Computed values

Formula  Case  Functional  Remark  Filled surface states above valence top [eV]  Empty surface states below conduction bottom [eV]  Tensile surface stress averaged over directions [N/m]
orthorhombic perovskite TbRhO3  (001)-oriented surface, outermost layer 2 O, subsurface O  r2SCAN  4f levels left out  0.24  0.37  1.0